DFT results

DFT-r2SCAN gives the V-C pair (V on Cu's site and interstitial C) in Cu (Fm-3m) (108-site supercell, 3.06 Å apart, sharing 3 host neighbours, C beside 6 Cu) a local magnetic moment on V of 2.16 μB and a local magnetic moment on C of 0.02 μB.